Calculated properties

near-interfacial In_i defect in an a-Al2O3/a-InGa3Zn2O8 stack, 2.8 Å into the amorphous InGa3Zn2O8 from interface 1, bonded to 6 O at charge +3, bonded to 1 Ga + 3 O at charge +1 by TASK (remark: one site in one model; shallow levels aren't counted; includes a wider rearrangement of the stack) → stable charge with the Fermi level at the VBM of amorphous InGa3Zn2O8 3 e, stable charge with the Fermi level at the CBM of amorphous InGa3Zn2O8 1 e